DFT results

LDA predicts that Li4Ag2PbBi in R3m has an electronic density of states near the Fermi level (within about 0.4 eV) of 0.199 states/eV per atom.
SCAN gives a lead dopant on an indium site (Pb_In) (next to 1 As and 3 Sb) in trigonal In3AsSb2 in P3m1 (1 in 12) an electronic density of states near the Fermi level (within about 0.4 eV) of 0.119 states/eV per atom.
PBE predicts that a neutral lithium interstitial (Li_i) in tetragonal Li5VP2O9 in I4/mcm (34-atom cell) has a total magnetic moment per cell of 5 μ_B and a maximum local spin moment of 1.767 μ_B.
PET-MAD-S 1.6 (machine-learned potential) predicts that the (110) surface of W2Mo in Cmme (3.8 Å film) has a surface energy σ of 3.48 J/m2.
r2SCAN gives α-TiPd an electronic density of states near the Fermi level (within about 0.2 eV) of 1.069 states/eV per atom and a Fermi-surface average of vF of 3.103 10⁵ m/s.
PBE gives the (11-20) surface of CdZn3O4 in P3m1 (5.0 Å film) a surface energy σ of 0.77 J/m2.
HSE06 predicts that O3-LiCoO2 has a theoretical min. direct gap of 4.267 eV.
SevenNet-0+D3(BJ) (machine-learned potential) predicts that K8SnSi3O12 in Pm has an E_f of -2.19 eV per atom.
PBEsol gives the (100) surface of Sc3In2N5 in C2/m (9.2 Å film) a surface energy σ of 2.45 J/m2.
PBE predicts that the (100) surface of T′-La2CuO4 in I4/mmm (4.0 Å film) has a surface energy σ of 0.88 J/m2.
HSE06@PBE predicts that trigonal GeSi5C6 in P3m1 has a theoretical width of the largest electronic gap close to EF of 2.665 eV and a theoretical energy separation between the highest filled and lowest empty states of 2.665 eV.
PET-OMat-S (machine-learned potential) gives hexagonal V2NbN3 in P-62m an E_f of -1.02 eV per atom.